Computed values

We ran DFT (PBEsol) on rock-salt ZrC (r2SCAN structure) and found that its ρ₀λ product (constant mean free path approximation) is 30.8 ×10⁻¹⁶ Ω m².

We ran DFT (PBEsol) on D022-TiGa$_{3}$ (r2SCAN structure) and found that its ρ₀λ product along a (constant mean free path approximation) is 13.9 ×10⁻¹⁶ Ω m², its ρλ along the c axis at constant λ is 15.3 ×10⁻¹⁶ Ω m² and its product of bulk resistivity and electron mean free path ρ$_{0λ}$ (constant λ, conductivity averaged over directions) is 14.4 ×10⁻¹⁶ Ω m².

When MoSi2-type Hf$_{2}$Cu (r2SCAN structure) is calculated with HSE06 hybrid DFT, the ρ₀λ product along a (constant mean free path approximation) is 15.7 ×10⁻¹⁶ Ω m², the ρλ along the c axis at constant λ is 26.8 ×10⁻¹⁶ Ω m² and the product of bulk resistivity and electron mean free path ρ$_{0λ}$ (constant λ, conductivity averaged over directions) is 18.2 ×10⁻¹⁶ Ω m².

When Ca$_{5}$Pd$_{6}$Ge$_{6}$ [Im$\bar{3}$m, No. 229] (r2SCAN structure) is calculated with DFT (PBEsol), the ρ₀λ product (constant mean free path approximation) is 20.7 ×10⁻¹⁶ Ω m².

We ran r2SCAN meta-GGA on LaIr2As2 [P4/nmm] (r2SCAN structure) and found that its ρ₀λ product along a (constant mean free path approximation) is 17.7 ×10⁻¹⁶ Ω m², its ρλ along the c axis at constant λ is 30.4 ×10⁻¹⁶ Ω m² and its product of bulk resistivity and electron mean free path ρ$_{0λ}$ (constant λ, conductivity averaged over directions) is 20.6 ×10⁻¹⁶ Ω m².

When Zr7P4 [C2/m] (r2SCAN structure, axes b < c < a) is calculated with HSE06 hybrid DFT, the product of bulk resistivity and electron mean free path ρ$_{0λ}$ (constant λ, conductivity averaged over directions) is 31.2 ×10⁻¹⁶ Ω m².

We ran r²SCAN + SOC on B2 RhAl (r2SCAN structure) and found that its ρ₀λ product (constant mean free path approximation) is 17.4 ×10⁻¹⁶ Ω m².

We ran DFT (PBEsol) on MoNi$_{4}$ [I4/m, No. 87] (r2SCAN structure) and found that its ρ₀λ product along a (constant mean free path approximation) is 11.8 ×10⁻¹⁶ Ω m², its ρλ along the c axis at constant λ is 8.93 ×10⁻¹⁶ Ω m² and its product of bulk resistivity and electron mean free path ρ$_{0λ}$ (constant λ, conductivity averaged over directions) is 10.7 ×10⁻¹⁶ Ω m².